DFT results

DFT-r2SCAN gives monoclinic ZrO2 in P21/c a density of 5.78 g/cm³, an energy above competing phases of -364 meV/atom and a cohesive energy of 7.53 eV/atom. Measurements on it find a density of 5.89 g/cm³ (baddeleyite, specific gravity) and a cohesive energy of 7.63 eV per atom (monoclinic, atomization enthalpy at 298 K, thermochemical cycle).